MnVO(PO₄) [P1̄]
functional: r²SCAN+U
constant-volume specific heat (Cv, 298 K): 0.627 J g⁻¹ K⁻¹